AsPtSc (P6̄2m, no. 189) was studied in r2SCAN, where its N_3d(EF) of Sc in states/(eV·Sc atom) equals 0.19, its N_5d(EF) of Pt in states/(eV·Pt atom) equals 0.038, its N_4s(EF) of As in states/(eV·As atom) equals 0.004 and its N_4p(EF) of As in states/(eV·As atom) equals 0.045.

ordered Ca₂ZnGe₁.₂₅Si₀.₇₅O₇ (P1, no. 1) was studied in r2SCAN, where its effective mass mn* for electrons 16° away from [110] equals 0.42 m_0, its effective mass mn* for electrons 15° away from [11̄0] equals 0.43 m_0 and its effective mass mn* for electrons 11° away from [011̄] equals 0.48 m_0.

Within r²SCAN+rVV10, CuHg₂InSe₄ (Cm, no. 8) is found to have a C46 of 0.2 GPa.

Within r2SCAN, SrNb2O3(PO4)2 (R-3m) is found to have a modulus of rigidity (G) of 55.9 GPa, an E of 140 GPa, a ν of 0.25, a ρ of 3.81 g/cm3, a modulus of hydrostatic compression of 87.4 GPa and an A^U of 0.90.

Y2Cu3Au (Fmmm) was studied in r2SCAN, where its density of states at the Fermi energy equals 0.52 per eV per atom.

Within r²SCAN+U+rVV10, F₁₉O₅V₆ (P1, no. 1) is found to have a C24 of -0.1 GPa, a C25 of 0.0 GPa, a C26 of -16.9 GPa, a C34 of -0.1 GPa, a C35 of 0.3 GPa and a C36 of -0.5 GPa.

La12Al5Sn (Immm) was studied in r2SCAN, where its computed E_gap equals 0.0 eV.

Within r2SCAN, Sr2Ni2Ir (Immm) is found to have a C11 of 191 GPa, a C12 of 61.3 GPa, a C13 of 31.1 GPa, a C22 of 65.6 GPa, a C23 of 32.1 GPa and a C33 of 106 GPa.

Within r2SCAN, Na2CdCl4 (Pbam) is found to have a hole effective mass along b of 1.8 m_0, a mh* along a of 4.9 m_0 and a mh* along c of 5.6 m_0.

Am₂MgO₆V (C2/m, no. 12) was studied in r²SCAN+U shifted to the HSE06 gap, where its static index of refraction (electronic only) equals 2.41, its high-frequency dielectric constant equals 5.82, its real part of the complex refractive index at 589 nm equals 2.74, its zero-frequency electronic birefringence Δn(0) equals 0.214, its birefringence (λ = 589 nm) equals 0.384 and its direct absorption onset at α = 1 μm⁻¹ equals 2.48 eV.

C₁₆H₁₉BrN₂O (P1̄, no. 2) was studied in r²SCAN+rVV10 shifted to the HSE06 gap, where its n(589 nm) nearly ⊥ bc equals 1.66, its n at 589 nm along the indicatrix axis 5° from the crystallographic c axis equals 1.84 and its refractive index at 589 nm for light polarized at 23° to b equals 1.96.

Within r2SCAN, BaAuAl (P213) is found to have a distance between the nearest gold and aluminum atoms of 2.52 Å and a distance between the nearest barium and gold atoms of 3.27 Å.

Ca2HgAsP (Cmc21) was studied in HSE06, where its computed E_gap equals 1.1 eV.

Within r2SCAN, GaLa₃ (P2₁/m, no. 11) is found to have a resistivity–mean free path product along the worst axis of 28.9 ×10⁻¹⁶ Ω m².

Within r2SCAN, stannite CuZn2InS4 (I-42m) is found to have an energy separation between the two highest valence bands of 0.00 eV.

Ba₂O₆PdSc (Fm3̄m, no. 225) was studied in r2SCAN, where its magnetic moment equals 0.1 μB per atom.